Calculated properties

When trigonal Zn<sub>5</sub>CdS<sub>4</sub>Se<sub>2</sub> (P3m1) is calculated with MACE-MPA-0+D3(BJ) (machine-learned potential) (remark: without LO-TO splitting), the highest optical phonon frequency at Γ is 335 1/cm.

When rhombohedral Pb<sub>5</sub>C<sub>4</sub>Ge (R3m) is calculated with rev-vdW-DF2, the density of states within about 0.2 eV of the Fermi energy is 0.197 states/eV per atom.